Simulation summary

Task: estimate the r²SCAN+rVV10 result for Sr4N2Br (R-3m).
Answer: modulus of the bromine nuclear quadrupole coupling e²Qq/h 54.7 MHz and highest pure quadrupole resonance frequency of bromine 27.3 MHz

Task: estimate the r2SCAN result for BaMgPdSn2 (P4/nmm).
Answer: modulus of the magnesium nuclear quadrupole coupling e²Qq/h 2.32 MHz, highest pure quadrupole resonance frequency of magnesium 0.697 MHz, EFG tensor eigenvalue V_zz for Pd -3.22 ×10²¹ V/m², EFG asymmetry (Pd) 0.00, modulus of the palladium nuclear quadrupole coupling e²Qq/h 51.4 MHz and highest pure quadrupole resonance frequency of palladium 15.4 MHz